First-principles data

Crystal & Space group & System & Theory & Remark & Result \\
\hline
Sn4Se5S3 & Cm & S_Sn⁰ (next to 1 S and 5 Se), supercell size: 24 atoms & HSE06@PBE & - & theoretical widest gap near the Fermi level 1.141 eV; theoretical gap between filled and empty levels 1.141 eV \\
GeSi5N8 & I-4 & H_i⁰, supercell size: 56 atoms & r²SCAN+D3(BJ)-ATM & doubtful: a missing or small moment may come from starting with too little spin, or none & theoretical widest gap near the Fermi level 3.723 eV; theoretical gap between filled and empty levels 0.000 eV \\
Mg6SeTe5 & P3m1 & Bi_Te (site 2 of 5), dopant: Bi, 5% & HSE06 hybrid DFT & - & theoretical widest gap near the Fermi level 1.408 eV; theoretical gap between filled and empty levels 0.000 eV; net spin moment of the cell 1 μB; largest spin moment on one atom 0.354 μB \\
K2O6BrCl & R3m & V_Cl⁰, supercell size: 70 atoms & HSEsol & doubtful & theoretical widest gap near the Fermi level 3.380 eV \\